crystal & symmetry & system & theory & remark & result \\
\hline
polar orthorhombic ZrO2 whose cation sites are 6.25% Al and 3.12% Ge, with 1.56% of the O sites vacant to compensate & - & zero stress, single Zr29Al2GeO63 SQS, lowest-energy unconstrained switching path found, 32 f.u. reversed & r2SCAN+rVV10 & the polar phase is strongly distorted & volume per cation site (at the transition state) 33.24 Å³; calculated band gap (at the transition state) 3.7 eV \\
reaction CH* → C* + H* on Ni/Si-terminated NiSi(111) precovered with 7.8 Si per nm² & - & surface cell area 1.16 nm² & r2SCAN+rVV10//rev-vdW-DF2 & not checked against measurements; the surface itself rearranges & reaction energy (each species adsorbed separately) 0.47 eV \\
Si0.5Ge0.5(100), with OH on each dimer's Si and H on its Ge, on alternate sides of the row, after replacing 2.4 OH per nm² by F & - & 1.23 nm² surface cell & r2SCAN+rVV10 & one random arrangement of the alloy & mean Bader charge (added F bonded to 1 Si) -0.88 e; mean F-Si bond length (added F bonded to 1 Si) 1.611 Å \\
InGaZnO4 in a low-density amorphous state at 5.24 g/cm³ & - & Ga atom (with a share of the trapped electrons; neighbours O at 1.86, 1.89 and 1.91 Å; nearest metal Ga at 2.57 Å; 1.57 Å from the defect) at an O vacancy (charge 0; the missing O was bonded to 2 Ga and 1 Zn; nearest metals Ga at 1.4 Å, Ga at 1.6 Å, Zn at 2.2 Å, Ga at 3.3 Å and In at 3.3 Å) & DFT-r2SCAN & a learned potential made the glass & gain of s electrons in the atom's sphere (relative to the same atom without the defect) 0.07 \\
gas-phase reaction SiCl3(CH2CH2CH3) + SiH3OH → SiCl2(OSiH3)(CH2CH2CH3) + HCl & - & second reactant: a molecular model of a lone silanol, in its smallest model; surface modeled: silica & transition-state theory with Eckart tunneling on r2SCAN-D4//ωB97X-D3(BJ) & not checked against measurements; part of the path wasn't followed, so the barrier may be higher & log10 of the rate constant in cm³ molecule⁻¹ s⁻¹ (100 °C, high-pressure limit) -23.9; log10 of the rate constant in cm³ molecule⁻¹ s⁻¹ (200 °C, high-pressure limit) -22.1; log10 of the rate constant in cm³ molecule⁻¹ s⁻¹ (300 °C, high-pressure limit) -20.9; log10 of the rate constant in cm³ molecule⁻¹ s⁻¹ (400 °C, high-pressure limit) -20.1 \\
stack of ZrO2 (monoclinic, (010) orientation) between TiN(001) electrodes with its oxygen content raised by 5.5 atoms/nm² & - & O atom (bonded to 5 Ti at 2.08 to 2.33 Å; 0.1 Å from the defect's centre; in the electrode's outer plane) at an N vacancy (in the electrode's outer plane) in a stack & LAK ΔSCF on r2SCAN geometries & atoms' shifts narrowly missed their lab check; one small model of the interface; includes a wider rearrangement of the stack; atoms move off their sites; the oxide's binding energies are probably too high & core-level O 1s binding energy (from the Fermi level, calibrated to one measured line) 530.50 eV \\
zinc-blende InP & F-43m & Al on In's site, neutral, 1e20 defects/cm³ & PBEsol (partly with r2SCAN force constants) + T-matrix and Boltzmann transport & the same calculation in r2SCAN missed its lab check & lattice thermal conductivity at 200 K 41.5 W/(m K); lattice thermal conductivity at 400 K 21.7 W/(m K); lattice thermal conductivity at 600 K 13.9 W/(m K) \\
PtCl(CO)* → PtCl* + CO* on Si-terminated PtSi(011) (b < a < c) & - & - & optB88-vdW//rev-vdW-DF2 & the same calculation in rev-vdW-DF2 missed its lab check & activation barrier from the adsorbed reactant 1.30 eV \\